Simulation summary

## monoclinic AlBAs<sub>2</sub> (space group Cm), +1.5% biaxial strain parallel to (001)
DFT (PBE) results
N(E) within ~0.4 eV of E<sub>F</sub>: 0.163 states/eV per atom

## Sc2InAlO6 (space group R3)
r2SCAN meta-GGA results
conduction-band effective mass: 0.49 m_0

## γ′-Ni<sub>3</sub>Ti
EAM (force field) results
modulus of rigidity (Hill average): 60.05 GPa
E<sub>Hill</sub>: 157.8 GPa
stiffness matrix element C11: 183.9 GPa
stiffness matrix element C12: 119.5 GPa
stiffness matrix element C44: 91.01 GPa
Poisson's ratio (Voigt–Reuss–Hill average): 0.314

## cubic TiZrBa<sub>2</sub>O<sub>6</sub> (space group Fm-3m)
DFT (PBEsol) results
enthalpy of formation: -3.3 eV/atom